Compound  Symmetry  Case  Theory  Remark  Result
β-Ga2O3  -  complex formed by Si on the Ga site and an O monovacancy  HSE06  Si_Ga–v_O(+3) has rearranged away from the named sites  total magnetic moment in charge state +3 0 μB
Ga7BN8  Cm  C on N's site, site 4b at 0.08 0.28 0.53  r2SCAN with HSE06 band edges  -  PL FWHM (300 K, electron capture, initial charge 0) 0.49 eV
Mg2TaN3  C2/m, no. 12  N monovacancy, Wyckoff position 8j (0.25, 0.17, 0.27)  r2SCAN with HSE06 band edges  further charges may be stable  trap level E_t − E_v (3+/2+) 1.14 eV; trap depth E_c − E_t (3+/2+) 0.99 eV; trap level E_t − E_v (2+/+) 1.71 eV; trap depth E_c − E_t (2+/+) 0.42 eV; trap level E_t − E_v (+/0) 2.13 eV; trap depth E_c − E_t (+/0) 0.00 eV
rhombohedral SbI3  R-3, no. 148  Sn on the Sb site, Δμ from equilibrium with the host's decomposition products  r2SCAN+rVV10 with HSE06 band edges  -  energy of defect formation with the Fermi level at the gap centre 0.03 eV
Sr2GdSbO6  P21/c  (010) surface, ending in O over O and SrO, from the bulk band edges  HSE06  -  electron affinity 1.59 eV
perovskite MgNi3C(111) surface  -  terminated by C over MgNi3  r2SCAN  -  WF 4.63 eV
magnesite (MgCO3)  R-3c, no. 167  Al on the Mg site, in the growth environment that most promotes this defect  r2SCAN with HSE06 band edges  further charges may be stable  formation energy at the VBM for charge state +1 -2.77 eV; formation energy at the VBM for charge state 0 3.57 eV
AuOF  R-3, no. 148  O monovacancy, Δμ from equilibrium with the host's decomposition products  r2SCAN with HSE06 band edges  further charges may be stable  energy of defect formation with the Fermi level at the gap centre 1.56 eV
DyPt2Ge2(001) surface  P4/nmm, no. 129  terminated by Pt over 2 Ge and, on the other side, terminated by Dy over Ge  r2SCAN  -  mean E_surf 1.55 J/m^2; average tensile surface stress (τ_11 + τ_22)/2 0.5 N/m
Y6PdZn5(011) surface  Immm, no. 71  terminated by Zn over Y and Zn  r2SCAN  -  WF 3.56 eV
zircon-type HfSiO4  -  complex formed by Al on the Si site and F on the O site  HSE06  -  trap level E_t − E_v (+/0) 0.19 eV; trap depth E_c − E_t (+/0) 7.05 eV
TlCdBr2F  P2_1/m, no. 11  -  r2SCAN+rVV10  -  exfoliation energy 12.6 meV Å⁻²; exfoliation energy 50 meV per atom; exfoliation energy of the unrelaxed monolayer 15.7 meV Å⁻²; ionization potential (IP) of the isolated layer 6.90 eV